Simulation summary

Calculations on a Zn atom (neighbours O at 1.92, 1.94 and 2.00 Å; H at 1.62 Å; nearest metal Ga at 2.98 Å; 1.62 Å from the defect) at interstitial H (charge -1; as H on metal; nearest metals Zn at 1.6 Å, In at 1.8 Å, Ga at 2.5 Å, Zn at 3.0 Å and In at 3.2 Å) in a-InGaZnO4 model prepared by cooling at 270 K/ps with LAK ΔSCF on r2SCAN geometries (remark: not checked against measurements; a learned potential made the glass; usually not the lowest form at this charge; without the cell's charged background, about 0.2 eV higher per unit of positive charge) yield a Zn 2p binding energy relative to the average for zinc in the defect-free film of 0.02 eV.